DFT results

WTeSe (space group C2/m) was studied in r2SCAN+rVV10, where its EFG Vzz (W) equals -16.4 ×10²¹ V/m², its asymmetry parameter of the electric field gradient at W equals 0.64, its EFG Vzz (Te) equals 33.8 ×10²¹ V/m², its asymmetry parameter of the electric field gradient at Te equals 0.89, its EFG Vzz (Se) equals -6.15 ×10²¹ V/m² and its asymmetry parameter of the electric field gradient at Se equals 0.34.
Within r²SCAN, Nd2Ir7 (space group R-3m) is found to have a real dielectric function ε1(633 nm) of -8.1 and an imaginary part of the dielectric function at 633 nm of 32.
YGe2NbO8 (space group I-4m2) was studied in r²SCAN, where its calculated band gap equals 3.37 eV.
Within r²SCAN, TlCuNpS3 (space group Cmcm) is found to have a minimum Cu–S interatomic distance of 2.29 Å, a minimum Np–S interatomic distance of 2.71 Å and a minimum Tl–S interatomic distance of 3.27 Å.
Within r²SCAN, CrNi9Zn2 (space group P4/mmm) is found to have a real dielectric function ε1(633 nm) of -18 and an imaginary part of the dielectric function at 633 nm of 27.
Within r²SCAN, Nb2Co2In (space group P4/mbm) is found to have a NN Co–Co separation of 2.56 Å, a minimum Nb–Co interatomic distance of 2.57 Å and a minimum Co–In interatomic distance of 2.77 Å.
CuAlSi (space group F-43m) was studied in r²SCAN, where its calculated band gap equals 0.00 eV.
Within r²SCAN, CsBaPuO4 (space group I4mm) is found to have a Pu-site μ_spin magnitude (incl. SOC) of 2.55 μB.
Within r²SCAN, Ca2Ni3CuGe4 (space group P-4m2) is found to have an average volume per atom of 16.4 Å^3/atom.
Within r2SCAN+U, FeSeO4 (space group Cmcm) is found to have a net magnetization of 0.00 μ_B/atom.
Within r²SCAN, the 99Ru Mössbauer spectrum of La5Ru3Ga2 (space group I213) is found to have an isomer shift (IS) at the Ru site relative to Ru metal of -0.01 mm/s, a Ru quadrupole coupling constant of -1.22 mm/s, an EFG Vzz (Ru) of -15.8 ×10²¹ V/m² and an asymmetry parameter of the electric field gradient at Ru of 0.80.
Fr4OsO6 (space group R-3c) was studied in r²SCAN, where its EFG Vzz (O) equals 2.57 ×10²¹ V/m², its asymmetry parameter of the electric field gradient at O equals 0.06, its magnitude of the O quadrupole coupling constant equals 1.59 MHz and its maximum oxygen nuclear quadrupole resonance (NQR) frequency equals 0.478 MHz.
Na2CeBiSe4 (space group P2/m) was studied in r2SCAN+rVV10, where its hole effective mass along b equals 25 mₑ.
C3H11NO7P2Zn (space group P-1) was studied in r2SCAN + spin-orbit coupling, where its SOC-induced valence-band spin splitting equals 0.00 meV, its valence-band spin-splitting coefficient α equals 0.00 eV Å, its conduction-electron spin splitting equals 0.00 meV and its SOC-induced spin-splitting parameter α (conduction band) equals 0.00 eV Å.
Fe2CoPt3 (space group Cmmm) was studied in r²SCAN, where its net magnetization equals 1.59 μ_B/atom.
LiAgRuBr6 (space group P-31c) was studied in r2SCAN+rVV10, where its net magnetization equals 0.00 μ_B/atom.